Computed values

r2SCAN with dielectric-dependent hybrid r2SCAN band edges predicts that amorphous SiO<sub>2</sub>/Si(001) (remark: a learned potential made the glass; doubtful; this method failed its lab check) has an internal photoemission barrier of 4.73 eV.